Computed values

Within r2SCAN, Zr2CN (Fd-3m) is found to have a spectral bandwidth of optical hyperbolicity of 0.00 eV, a CIE 1976 a,b chroma of 24, a L* of 52, a CIELAB a* of 24, a CIELAB b* of -4 and a minimum principal-axis plasma energy ħω_p,min of 6.27 eV.
hexagonal Al4Zr5 (P6_3/mcm) was studied in r2SCAN, where its spectral bandwidth of optical hyperbolicity equals 0.00 eV, its CIE 1976 a,b chroma equals 5, its L* equals 77, its CIELAB a* equals 1, its CIELAB b* equals 5 and its minimum principal-axis plasma energy ħω_p,min equals 2.19 eV.
Within r2SCAN, orthorhombic Ge7Y3 (Cmmm) is found to have a spectral bandwidth of optical hyperbolicity of 0.00 eV, a CIE 1976 a,b chroma of 3, a L* of 83, a CIELAB a* of 2, a CIELAB b* of 1 and a minimum principal-axis plasma energy ħω_p,min of 2.74 eV.
Within r2SCAN, Sc4SbTe3 (Pm-3m) is found to have a spectral bandwidth of optical hyperbolicity of 0.00 eV, a CIE 1976 a,b chroma of 8, a L* of 59, a CIELAB a* of 2, a CIELAB b* of -7 and a minimum principal-axis plasma energy ħω_p,min of 4.50 eV.
trigonal CaI3LaSi (P-3m1) was studied in r2SCAN, where its spectral bandwidth of optical hyperbolicity equals 0.76 eV and its principal plasma energy ratio ħω_p,mid/ħω_p,max equals 0.97.
Within r2SCAN, tetragonal Ba2GeLi2S2Sb (P-4m2) is found to have a spectral bandwidth of optical hyperbolicity of 1.61 eV, a CIE 1976 a,b chroma of 11, a L* of 65, a CIELAB a* of 9, a CIELAB b* of 6 and a minimum principal-axis plasma energy ħω_p,min of 0.17 eV.
orthorhombic S5Sc4SiY2 (Cmmm) was studied in r2SCAN, where its spectral bandwidth of optical hyperbolicity equals 0.00 eV, its CIE 1976 a,b chroma equals 3, its L* equals 58, its CIELAB a* equals 2, its CIELAB b* equals -1 and its minimum principal-axis plasma energy ħω_p,min equals 3.90 eV.
rhombohedral AlMo3Nb3Si (R3) was studied in r2SCAN, where its spectral bandwidth of optical hyperbolicity equals 0.00 eV, its CIE 1976 a,b chroma equals 2, its L* equals 80, its CIELAB a* equals 2, its CIELAB b* equals -1 and its minimum principal-axis plasma energy ħω_p,min equals 2.41 eV.
orthorhombic MnTe7Y2 (Cmmm) was studied in r2SCAN+rVV10, where its spectral bandwidth of optical hyperbolicity equals 1.66 eV, its CIE 1976 a,b chroma equals 12, its L* equals 67, its CIELAB a* equals 11, its CIELAB b* equals 4 and its minimum principal-axis plasma energy ħω_p,min equals 0.65 eV.
Within r2SCAN+rVV10, orthorhombic Au2K2Mg (Immm) is found to have a spectral bandwidth of optical hyperbolicity of 0.60 eV, a CIE 1976 a,b chroma of 4, a L* of 80, a CIELAB a* of 1, a CIELAB b* of 4 and a minimum principal-axis plasma energy ħω_p,min of 3.38 eV.
rock-salt tin(II) telluride was studied in r2SCAN+rVV10, where its spectral bandwidth of optical hyperbolicity equals 0.00 eV, its CIE 1976 a,b chroma equals 7, its L* equals 89, its CIELAB a* equals 7, its CIELAB b* equals 0.0 and its total solar absorptance of a smooth, flat surface equals 30 %.
Within r2SCAN, tetragonal Cu3La2NiSi4 (P-4m2) is found to have a spectral bandwidth of optical hyperbolicity of 0.00 eV, a CIE 1976 a,b chroma of 2, a L* of 73, a CIELAB a* of 2, a CIELAB b* of 1 and a minimum principal-axis plasma energy ħω_p,min of 4.74 eV.
Ba4FeZnN2 (P4/mmm) was studied in r2SCAN, where its spectral bandwidth of optical hyperbolicity equals 0.06 eV, its CIE 1976 a,b chroma equals 11, its L* equals 69, its CIELAB a* equals -3, its CIELAB b* equals 11 and its minimum principal-axis plasma energy ħω_p,min equals 1.88 eV.
rhombohedral Cl2STh2 (R-3m) was studied in r2SCAN+rVV10, where its spectral bandwidth of optical hyperbolicity equals 0.84 eV, its CIE 1976 a,b chroma equals 14, its L* equals 69, its CIELAB a* equals 10, its CIELAB b* equals 10 and its minimum principal-axis plasma energy ħω_p,min equals 0.17 eV.
Within r2SCAN, monoclinic barium iridate (C2/m) is found to have a spectral bandwidth of optical hyperbolicity of 0.40 eV, a CIE 1976 a,b chroma of 10, a L* of 46, a CIELAB a* of 8, a CIELAB b* of -5 and a minimum principal-axis plasma energy ħω_p,min of 0.34 eV.
Li2Si (Pnma) was studied in r2SCAN, where its spectral bandwidth of optical hyperbolicity equals 0.42 eV, its CIE 1976 a,b chroma equals 2, its L* equals 73, its CIELAB a* equals -1, its CIELAB b* equals 1 and its minimum principal-axis plasma energy ħω_p,min equals 1.61 eV.
Within r2SCAN, trigonal Be2C2Mo (P-3m1) is found to have a spectral bandwidth of optical hyperbolicity of 0.00 eV, a CIE 1976 a,b chroma of 12, a L* of 74, a CIELAB a* of 2, a CIELAB b* of 12 and a minimum principal-axis plasma energy ħω_p,min of 2.72 eV.
hexagonal Ni2SbTe2 (P6_3/mmc) was studied in r2SCAN, where its spectral bandwidth of optical hyperbolicity equals 0.00 eV, its CIE 1976 a,b chroma equals 0.0, its L* equals 80, its CIELAB a* equals 0.00, its CIELAB b* equals 0.0 and its minimum principal-axis plasma energy ħω_p,min equals 2.01 eV.
tetragonal Ca3InLaO4 (I4mm) was studied in r2SCAN, where its spectral bandwidth of optical hyperbolicity equals 0.10 eV, its CIE 1976 a,b chroma equals 18, its L* equals 61, its CIELAB a* equals 1, its CIELAB b* equals 18 and its minimum principal-axis plasma energy ħω_p,min equals 0.08 eV.
Within r2SCAN, monoclinic Se10Sn4Y9 (Cm) is found to have a spectral bandwidth of optical hyperbolicity of 0.79 eV, a CIE 1976 a,b chroma of 2, a L* of 58, a CIELAB a* of -2, a CIELAB b* of 1 and a minimum principal-axis plasma energy ħω_p,min of 0.08 eV.
Within r2SCAN, trigonal Ba2C6N (P-3m1) is found to have a spectral bandwidth of optical hyperbolicity of 0.64 eV, a CIE 1976 a,b chroma of 18, a L* of 45, a CIELAB a* of 16, a CIELAB b* of -8 and a minimum principal-axis plasma energy ħω_p,min of 1.71 eV.
Within r2SCAN, rhombohedral MnSb3Sn2Te2 (R-3m) is found to have a spectral bandwidth of optical hyperbolicity of 0.00 eV, a CIE 1976 a,b chroma of 4, a L* of 90, a CIELAB a* of 1, a CIELAB b* of -4 and a minimum principal-axis plasma energy ħω_p,min of 3.77 eV.
cubic Cu4MgSn (F-43m) was studied in r2SCAN, where its spectral bandwidth of optical hyperbolicity equals 0.00 eV, its CIE 1976 a,b chroma equals 5, its L* equals 89, its CIELAB a* equals -1, its CIELAB b* equals 5 and its minimum principal-axis plasma energy ħω_p,min equals 4.27 eV.
Within r2SCAN, CsNaFe4As4 (P4/mmm) is found to have a spectral bandwidth of optical hyperbolicity of 0.32 eV, a CIE 1976 a,b chroma of 6, a L* of 62, a CIELAB a* of 4, a CIELAB b* of -5 and a minimum principal-axis plasma energy ħω_p,min of 0.20 eV.